Task: estimate the PBEsol result for a (11-3)-oriented ScHfB4 surface [C2/m].
Answer: γ_surf 3.0 J m-2

Task: estimate the r2SCAN+rVV10 result for the (0001) face of GeTe (germanium telluride) [P63mc].
Answer: γ_surf 0.1 J m-2

Q: What does r2SCAN+U give for the (0001) surface of SrMgMo3O8 [P63mc] (remark: may be polar)?
A: The γ_surf is 0.8 J m-2.

Q: What does r2SCAN give for a (013)-oriented RuRhIrZnGa2Ge2 surface [Pnn2]?
A: The γ_surf is 1.5 J m-2.